Computed values

| compound | space group | method | remark | result |
|---|---|---|---|---|
| Ti3Co2NiSi3 | P3m1, #156 | DFT-r2SCAN | - | volume 14.3 Å^3/atom |
| Fe4Co3NiB4 | Amm2, #38 | PET-OMat-S (machine-learned potential) | - | Hill-averaged shear modulus GH 117.2 GPa; isotropic Young's modulus in the Voigt–Reuss–Hill (VRH) scheme 301.8 GPa; Poisson's ratio νH in the Hill approximation 0.288; vL (polycrystal) 7.080 km s⁻¹; transverse sound velocity vt of the polycrystalline aggregate 3.862 km s⁻¹; Debye temperature derived from elastic moduli 620.1 K |
| W2AlInS8 | Cm, #8 | PET-OMAD-S (machine-learned potential) | without LO-TO splitting | highest optical phonon frequency at Γ 429 1/cm |
| Ga3Al2P4Sb | Imm2, #44 | DFT-PBEsol | - | lowest ω_opt(Γ) (< 0 if imaginary) 51.38 1/cm |